Simulation summary

## Ti$_{2}$MoGa [P4/mmm]
rev-vdW-DF2 results
DOS within ~0.2 eV of E$_{F}$: 0.661 states/eV per atom
average Fermi velocity: 3.560 10⁵ m/s

## Ta$_{2}$TiNi [P4mm], on the lattice of Zr2TiNi
HSEsol results
DOS within ~0.2 eV of E$_{F}$: 0.562 states/eV per atom
average Fermi velocity: 4.546 10⁵ m/s

## ScCdAg2 [P4mm]
r2SCAN+SOC results
DOS within ~0.2 eV of E$_{F}$: 0.611 states/eV per atom
average Fermi velocity: 4.465 10⁵ m/s

## Co$_{2}$N [Pnnm], +0.8% biaxial strain in the (001) plane
r²SCAN results
DOS within ~0.2 eV of E$_{F}$: 0.797 states/eV per atom
energy relative to the unstrained structure: 1.451 meV atom⁻¹
direction-averaged in-plane stress σ$_{ip}$ (positive for tension): 3.276 GPa

## Ca$_{2}$TaO$_{4}$ [I4/mmm], at 2 GPa
LDA results
DOS within ~0.2 eV of E$_{F}$: 0.321 states/eV per atom

## ZrPd2In [Fm-3m]
PBEsol results
DOS within ~0.2 eV of E$_{F}$: 0.662 states/eV per atom
average Fermi velocity: 4.133 10⁵ m/s

## ordered VW$_{0.5}$Mo$_{0.5}$ [Fm$\bar{3}$m], on the lattice of Ta2WMo
SCAN results
DOS within ~0.2 eV of E$_{F}$: 1.057 states/eV per atom
average Fermi velocity: 4.611 10⁵ m/s

## HfZrSi [P4/nmm]
PBEsol results
DOS within ~0.2 eV of E$_{F}$: 0.560 states/eV per atom
arithmetic mean of the Voigt and Reuss shear moduli: 67.55 GPa
VRH Young's modulus: 173.2 GPa
C11: 175.5 GPa
C12: 122.5 GPa
C13: 74.88 GPa

## HfPtZn$_{2}$ [F$\bar{4}$3m]
TM results
DOS within ~0.2 eV of E$_{F}$: 0.381 states/eV per atom
average Fermi velocity: 4.220 10⁵ m/s

## AuCu [I4$_{1}$/amd]
PBEsol results
DOS within ~0.2 eV of E$_{F}$: 0.286 states/eV per atom
average Fermi velocity: 11.17 10⁵ m/s

## TiBiS2 [P-6m2], +5.4% shear strain between [11-20] and [0001]
r2SCAN+SOC results
DOS within ~0.2 eV of E$_{F}$: 0.303 states/eV per atom
maximum atom-resolved spin moment: 0.670 μ_B
largest single-atom μ$_{orb}$ (magnitude): 0.012 μ_B

## SnCd3SSe3 [R3m], at 1.5 GPa
PBEsol+D3(BJ) results
DOS within ~0.2 eV of E$_{F}$: 0.135 states/eV per atom